compound	symmetry	theory	C11 [GPa]	C12 [GPa]	C13 [GPa]	C33 [GPa]	C44 [GPa]	C14 [GPa]
Pt2Bi3	#167	r2SCAN+rVV10	141	93.5	71.9	93.2	16.4	3.1